Simulation summary

formula, symmetry, theory, Gd 5d electron count per atom (filled states), occupied Gd 5d band centre relative to the VBM [eV], Gd 4f electron count per atom (filled states), occupied Gd 4f band centre relative to the VBM [eV], Mo 4d electron count per atom (filled states), occupied Mo 4d band centre relative to the VBM [eV]
Mo2Gd2O7, I4_1/a, r²SCAN+U, 1.1, -4.52, 7.1, -4.16, 3.7, -3.95